Simulation summary

crystal & symmetry & functional & unscreened plasma energy of free electrons [eV] & least unscreened plasma energy over polarisations [eV] & lowest plasmon [eV] & plasmonic quality −ε1/ε2 at 633 nm & sunlight absorbed by an opaque piece [%] & daylight through a 10 nm film [%] \\
\hline
Cu2 Sc3 Zn3 & P-62m, No. 189 & DFT-r2SCAN & 4.26 & 2.88 & 13.29 & 0.38 & 36 & 28 \\